Computed values

hexagonal La2O3 (space group P-3m1), Ge on La's site next to interstitial O, charge 0, spin 1/2, about C1 symmetry, nucleus: La with 8 O at 2.39 to 2.82 Å, 2.82 Å from the atom with the most spin, mean of 2 alike by r2SCAN on HSE06 geometries (remark: this charge is never the stable one; the isotropic part lacks core polarization) → isotropic HFCC for lanthanum-139 -19.3 MHz, ¹³⁹La dipolar hyperfine term A_dip (A∥ = A_iso + 2A_dip) -1.48 MHz